Computed values

At the rev-vdW-DF2 level, AlH₃(ads) on Mo(110) (remark: some starts fell apart, so it may be short-lived) shows a zero-point energy change on adsorption (ΔZPE) of 0.07 eV, a total net Bader charge summed over the adsorbate atoms of -0.21 e, a Δφ on adsorption at 1.12 nm² per adsorbate of 0.15 eV and a maximum harmonic vibrational wavenumber of the adsorbate of 1882 cm⁻¹.